crystal, space group, functional, remark, result
trigonal CsSe2Y, P-3m1, LDA, -, hole effective mass (harmonic mean over directions) 0.407 m₀
rhombohedral ordered CaTe0.25Se0.75, R-3m, r2SCAN, -, hole effective mass (harmonic mean over directions) 0.497 m₀
SrSnHgO2I2, Cm, r2SCAN, -, hole effective mass (harmonic mean over directions) 0.913 m₀
trigonal O6SSnSr, P312, LDA, -, hole effective mass (harmonic mean over directions) 4.263 m₀
tetragonal ordered Sc0.5In0.25Al0.25N, P4mm, MGGAC, -, hole effective mass (harmonic mean over directions) 0.614 m₀
monoclinic AlCa3Ga2O14Si2Ta, C2, r2SCAN, doubtful, hole effective mass (harmonic mean over directions) 3.502 m₀
orthorhombic ordered Hg0.25Cd0.75S0.5Se0.5, Pmm2, BLYP, doubtful: the gap is so narrow that the bands may be inverted, hole effective mass (harmonic mean over directions) 0.097 m₀
Ca2TeF2, I4/mmm, PBEsol, -, hole effective mass (harmonic mean over directions) 0.499 m₀; G_Hill 31.05 GPa; polycrystalline Young's modulus (Hill) 79.31 GPa; C11 125.8 GPa; C12 23.68 GPa
MgAl2HfO6, R3, PBEsol, doubtful, hole effective mass (harmonic mean over directions) 1.093 m₀
cubic Mg6O8Zr, Fm-3m, vdW-DF2, doubtful, hole effective mass (harmonic mean over directions) 2.148 m₀
Sr3BaS4, Cmmm, r2SCAN, -, hole effective mass (harmonic mean over directions) 0.578 m₀
monoclinic S5SeTeZn7, Cm, r2SCAN, -, "hole effective mass (harmonic mean over directions) 0.401 m₀; maximum zone-centre vibrational frequency of the computational cell 331.6 cm⁻¹; energy of mixing ΔE_mix (reference states: Zn7Se6Te and Zn7S6Te, both in space group Imm2) 2.076 meV/atom"
triclinic Hf2S3Se3Ti, P1, vdW-DF2, -, "hole effective mass (harmonic mean over directions) 0.376 m₀; energy of mixing ΔE_mix (reference states: Hf2TiSe6 and Hf2TiS6, both in space group R-3) 0.949 meV/atom"
monoclinic ordered In0.4Ga0.4Al0.2As0.8P0.2, Cm, r2SCAN, -, "hole effective mass (harmonic mean over directions) 0.149 m₀; maximum zone-centre vibrational frequency of the computational cell 354.2 cm⁻¹; energy of mixing ΔE_mix (reference states: In2Ga2AlP5 and In2Ga2AlAs5, both in space group Imm2) 7.542 meV/atom"
orthorhombic CsCuSe, Cmcm, r2SCAN, doubtful, hole effective mass (harmonic mean over directions) 0.589 m₀
Y3BiO2S4, Cm, PBEsol, -, hole effective mass (harmonic mean over directions) 1.237 m₀; G_Hill 39.22 GPa; polycrystalline Young's modulus (Hill) 103.2 GPa; maximum zone-centre vibrational frequency of the computational cell 533.1 cm⁻¹; Poisson's ratio (Hill) 0.315; polycrystalline longitudinal sound velocity 5.166 km/s
tetragonal ordered AgGa0.5Al0.5O2, I-4, HSE06, doubtful, hole effective mass (harmonic mean over directions) 2.393 m₀
hexagonal AsCa3GaO3, P6_3/mmc, r²SCAN+D4, -, hole effective mass (harmonic mean over directions) 0.647 m₀
monoclinic O8ScTa2Y, P2, PBEsol, doubtful, hole effective mass (harmonic mean over directions) 2.644 m₀
rhombohedral NaO6Pb2Sc, R3, PBEsol, doubtful, hole effective mass (harmonic mean over directions) 3.241 m₀
orthorhombic OSe2Zn3, Cmc2_1, HSE06, -, hole effective mass (harmonic mean over directions) 0.806 m₀
Ba2HfPtO6, Fm-3m, LDA, doubtful, hole effective mass (harmonic mean over directions) 1.813 m₀
orthorhombic Mg3PbSeTe3, Pmm2, r2SCAN, -, hole effective mass (harmonic mean over directions) 0.742 m₀
trigonal S10Sn3Ti2, P-3m1, r²SCAN+D3(BJ), -, hole effective mass (harmonic mean over directions) 1.156 m₀